According to LDA, Pt₂Co₃Fe₅ [P4/mmm] ((001)-plane biaxial strain: -3%) has an average DOS within approximately ±0.2 eV of the Fermi level of 0.999 states/eV per atom, a spin polarisation near the Fermi level of -38.80 % and a maximum local spin moment of 2.663 μB.